DFT results

Compound; System; Theory; Remark; Log10 of the equilibrium fractional coverage by the intact molecule, ignoring reactions (250 °C)
amorphous SiO₂ with 4.1 OH/nm²; "Mo(CO)6 adsorbed on a full inhibitor layer of 1,2,4-triazole (bound by triazole + OH* → C2H2N3* + H2O; 3.4 per nm²), surface cell area 1.45 nm², p = 10 Pa"; transition-state theory on r2SCAN+rVV10; "not checked against measurements; one patch of a glass that a learned potential made; the slab has a lower form; with estimated vibrations"; -7.5